First-principles data

TiFe2Co5 (space group No. 139)
functional: r2SCAN
plasma frequency: 4.13 eV
rms Fermi velocity: 3.06 ×10⁵ m/s
resistivity times mean free path: 10.5 ×10⁻¹⁶ Ω m²
lowest plasma frequency: 3.35 eV
highest plasma frequency: 4.47 eV
resistivity times mean free path along best axis: 9.22 ×10⁻¹⁶ Ω m²

Mn5Rh6Si (space group Immm)
functional: r2SCAN
plasma frequency: 3.00 eV
rms Fermi velocity: 3.37 ×10⁵ m/s
resistivity times mean free path: 20.9 ×10⁻¹⁶ Ω m²
lowest plasma frequency: 1.74 eV
highest plasma frequency: 3.72 eV
resistivity times mean free path along best axis: 14.9 ×10⁻¹⁶ Ω m²

Ca2Rh (space group No. 12)
functional: r2SCAN
plasma frequency: 3.35 eV
rms Fermi velocity: 4.97 ×10⁵ m/s
resistivity times mean free path: 22.4 ×10⁻¹⁶ Ω m²
lowest plasma frequency: 2.54 eV
highest plasma frequency: 4.23 eV
resistivity times mean free path along best axis: 14.5 ×10⁻¹⁶ Ω m²

SrPtSb2 (space group P21/m)
functional: r2SCAN+rVV10
plasma frequency: 4.26 eV
rms Fermi velocity: 7.88 ×10⁵ m/s
resistivity times mean free path: 22.6 ×10⁻¹⁶ Ω m²
lowest plasma frequency: 2.52 eV
highest plasma frequency: 5.43 eV
resistivity times mean free path along best axis: 15.3 ×10⁻¹⁶ Ω m²

La2Ir2Zn (space group No. 15)
functional: r2SCAN
plasma frequency: 2.15 eV
rms Fermi velocity: 3.24 ×10⁵ m/s
resistivity times mean free path: 37.1 ×10⁻¹⁶ Ω m²
lowest plasma frequency: 1.96 eV
highest plasma frequency: 2.47 eV
resistivity times mean free path along best axis: 29.0 ×10⁻¹⁶ Ω m²

orthorhombic perovskite calcium ruthenium trioxide
functional: r2SCAN
plasma frequency: 2.42 eV
rms Fermi velocity: 2.59 ×10⁵ m/s
resistivity times mean free path: 25.0 ×10⁻¹⁶ Ω m²
lowest plasma frequency: 2.29 eV
highest plasma frequency: 2.57 eV
resistivity times mean free path along best axis: 23.0 ×10⁻¹⁶ Ω m²

Pd2Au8Zn (space group No. 12)
functional: r2SCAN
plasma frequency: 6.87 eV
rms Fermi velocity: 9.77 ×10⁵ m/s
resistivity times mean free path: 10.5 ×10⁻¹⁶ Ω m²
lowest plasma frequency: 6.64 eV
highest plasma frequency: 7.05 eV
resistivity times mean free path along best axis: 10.0 ×10⁻¹⁶ Ω m²

Sc4RuAl (space group C2/c)
functional: r2SCAN
plasma frequency: 2.11 eV
rms Fermi velocity: 1.97 ×10⁵ m/s
resistivity times mean free path: 23.5 ×10⁻¹⁶ Ω m²
lowest plasma frequency: 1.98 eV
highest plasma frequency: 2.29 eV
resistivity times mean free path along best axis: 20.7 ×10⁻¹⁶ Ω m²

NbVFe4 (space group No. 216)
functional: r2SCAN
plasma frequency: 3.13 eV
rms Fermi velocity: 2.30 ×10⁵ m/s
resistivity times mean free path: 12.9 ×10⁻¹⁶ Ω m²
spin polarisation of current: 40 %

HfZrV2As2 (space group No. 107)
functional: r2SCAN
plasma frequency: 3.44 eV
rms Fermi velocity: 3.78 ×10⁵ m/s
resistivity times mean free path: 17.2 ×10⁻¹⁶ Ω m²
lowest plasma frequency: 3.02 eV
highest plasma frequency: 3.63 eV
resistivity times mean free path along best axis: 15.4 ×10⁻¹⁶ Ω m²

BaAuIn4 (space group Cmcm)
functional: r2SCAN
plasma frequency: 4.57 eV
rms Fermi velocity: 8.55 ×10⁵ m/s
resistivity times mean free path: 21.4 ×10⁻¹⁶ Ω m²
lowest plasma frequency: 4.08 eV
highest plasma frequency: 4.89 eV
resistivity times mean free path along best axis: 19.4 ×10⁻¹⁶ Ω m²

CrMnRuSi (space group No. 216)
functional: r2SCAN
plasma frequency: 3.67 eV
rms Fermi velocity: 3.55 ×10⁵ m/s
resistivity times mean free path: 14.0 ×10⁻¹⁶ Ω m²
spin polarisation of current: 93 %